* Ti2Pd2Au (space group Cmcm): DFT (PBEsol) density 10.80 g/cm³, energy above competing phases 23 meV/atom, states at Fermi level 0.79 per eV per atom